{"formula": "NbMo2Pt", "sg": "P42/mmc", "xc": "PBEsol", "density of states within about 0.4 eV of the Fermi energy [states/eV per atom]": 1.107}
{"formula": "MgAg2Zn", "sg": "Fm-3m", "xc": "PBEsol+SOC", "density of states within about 0.4 eV of the Fermi energy [states/eV per atom]": 0.273}
{"formula": "MgAg2Zn6", "sg": "C2/m", "xc": "PBEsol", "V/N [A^3/atom]": 15.0}
{"formula": "HfOsAs", "sg": "P31m", "case": "neutral vacancy on the Os sublattice (V_Os), 27-atom cell, from the pure elements", "xc": "AM05", "remark": "doubtful: it includes the strain energy of another functional's geometry", "ΔEf [eV]": 0.34}
{"formula": "NbW2MoCo8", "sg": "P3m1", "case": "neutral vacancy on the W sublattice (V_W) (next to 12 Co, 1 Mo and 3 W), 36-atom cell, from the pure elements", "xc": "PET-OMat-S (machine-learned potential)", "ΔEf [eV]": 2.63}
{"formula": "Zn2AlGa3Se8", "sg": "R-3m", "xc": "GAM", "compression modulus [GPa]": 51}
{"formula": "RuIr2Co", "sg": "P4/mmm", "xc": "r2SCAN", "remark": "doubtful; without LO-TO splitting", "highest phonon wavenumber at q = 0 (without LO–TO splitting) [cm⁻¹]": 263}
{"formula": "Ag7Cu", "sg": "Cmmm", "case": "(100) slab, 7.8 Å film", "xc": "PET-OMat-S (machine-learned potential)", "surface energy [J m-2]": 0.86}
{"formula": "Al2S3", "sg": "R-3c", "xc": "PBEsol", "V/N [A^3/atom]": 17.1}
{"formula": "Ca2HgSn", "sg": "Fm-3m", "case": "(110) surface, 16.0 Å film", "xc": "SevenNet-l3i5+D3(BJ) (machine-learned potential)", "surface energy [J m-2]": 0.65}
{"formula": "Ba2Pt6SiAs", "sg": "R-3m", "case": "(11-20) slab, 6.7 Å film", "xc": "HISS", "work function φ [eV]": 4.34}
{"formula": "La3NbO7", "sg": "C2221", "case": "Nb-site Sn (Sn_Nb), 1 in 4", "xc": "r2SCAN+D3(BJ)", "substitutional energy [eV]": 6.09}